Calculations on a neutral nitrogen vacancy defect in Ti4TaN4 (space group I4/m) (N-rich regime) with DFT (r2SCAN) yield a formation energy of 3.62 eV.